Ga$_{27}$As$_{25}$N$_2$ (P1) by the study of doping limits (r²SCAN, against HSE06's band edges) -> n-type doping limit below the conduction-band bottom -0.12 eV
BaSm2PtO5 (P4/mbm) by the study of doping limits (r²SCAN, against HSE06's band edges) -> n-type doping limit below the conduction-band bottom 1.70 eV, p-type doping limit above the valence-band top 0.35 eV, lower doping limit 0.35 eV